First-principles data

| compound | space group | method | magnetic moment per atom [μB per atom] |
|---|---|---|---|
| Sr3SiO3 | I-42m | DFT (r2SCAN) | 0.00 |
| tetragonal LiMn2GaN | P4/mmm | DFT (r2SCAN) | 0.00 |
| K2PbCuCl6 | P21/c | r²SCAN+rVV10 | 0.00 |
| tetragonal K2Ni(CN)2 | I4/mmm | DFT (r2SCAN) | 0.00 |